First-principles data

Formula	Symmetry	Case	Theory	Remark	Heat of formation [eV/atom]	experiment
Al2Y5LaO12	Cm, #8	-	DFT-r2SCAN	-	-3.78	-
Cs5ClBr4	I4/m, #87	-	DFT-PBEsol	-	-1.93	-
ZnMgCd2S3Te	Pm, #6	-	DFT-PBE	-	-0.77	-
pyrite-type Bi2Pt	Pa-3, #205	-	DFT-PBE	-	-0.24	-
TiZrTe3Se	-	sheet	DFT (LDA)	doubtful: it includes the strain energy of another functional's geometry	-0.80	-
monoclinic ZrO2	P21/c, #14	-	vdW-DF-cx	-	-3.68	formation enthalpy -261.5 kcal/mol (monoclinic, 298 K)
In3PAsSb	Imm2, #44	-	DFT-PBEsol	-	-0.12	-
LiI3O8	P-4, #81	-	SevenNet-0 (machine-learned potential)	-	-0.64	-
K3CsBr4	Im-3m, #229	-	SevenNet-l3i5 (machine-learned potential)	-	-1.78	-
Tc3Ni	Pm-3m	-	MACE-MPA-0 (machine-learned potential)	-	0.01	-
Pb2K	Fd-3m, #227	-	DFT-r2SCAN	-	-0.24	-
Bi3Tl2KS6	C2/m, #12	-	DFT (LDA)	-	-0.71	-
Zn5HgS3Se3	P3m1, #156	-	r²SCAN+D3(BJ)	doubtful: it includes the strain energy of another functional's geometry	-0.77	-
TiZrPbSnO6	Pmm2, #25	-	DFT-PBE	-	-2.40	-
PtCoSi2	Pmc21, #26	-	DFT (LDA)	doubtful: it includes the strain energy of another functional's geometry	-0.71	-
In2PSb	P3m1	-	DFT-PBE	-	-0.13	-